First-principles data

We ran r2SCAN+D3(BJ) on a gold-for-molybdenum substitution in wolframite-type zinc molybdate (1 in 4) and found that its energy of substitution is 10.61 eV.
We ran PBEsol on a nitrogen-for-oxygen substitution (next to 2 Nb and 1 V) in NbVO4 (P2/c) (1 in 16) and found that its energy of substitution is 3.00 eV.